Calculated properties

Calculations on a neutral O interstitial in YScTa2O8 in P2 (24-atom cell, from the pure elements) with PBE yield a ΔEf of 1.34 eV.